Calculated properties

Formula	Method	Length of the longest C-C bond within the adsorbed species [angstrom]	Longest zirconium-chlorine bond length in the adsorbate [angstrom]
Zr(CH3C(CH2)CH3)Cl3 adsorbed on Al-terminated D023-ZrAl3(110)	rev-vdW-DF2	1.56	2.56